Computed values

- B5P2AsBi2 [C2]: optB86b-vdW calculated bandgap energy 0.88 eV
- Al<sub>3</sub>BP<sub>3</sub>Sb [P3m1]: HSE06 hybrid DFT calculated bandgap energy 0.00 eV
- Ag<sub>3</sub>PSe<sub>4</sub> [P-43m]: DFT (PBEsol) Poisson's ratio (Voigt–Reuss–Hill average) 0.409, longitudinal wave velocity of the polycrystalline aggregate 3.560 km/s, speed of sound (shear waves, polycrystal) 1.395 km/s, θ<sub>D</sub> from elastic constants 162.5 K
- TiV2Au [F-43m], on the lattice of TiV2Ir: WC calculated bandgap energy 0.00 eV